When YAgSb2 (P4/nmm) is calculated with r²SCAN+rVV10, the transport spin polarization (negative if minority spins dominate) is 0.0 %. We ran r²SCAN+rVV10 on CaAu4Zn2 (I4/mmm) and found that its transport spin polarization (negative if minority spins dominate) is 0.0 %, its rms Fermi velocity is 8.07 10⁵ m/s, its ħω_p (minimum over directions) is 5.55 eV, its bulk resistivity times mean free path, ρ0λ is 15.0 10⁻¹⁶ Ω m², its resistivity–mean free path product along the most favorable axis is 14.8 10⁻¹⁶ Ω m² and its product of bulk resistivity and mean free path along the least favourable axis is 15.3 10⁻¹⁶ Ω m².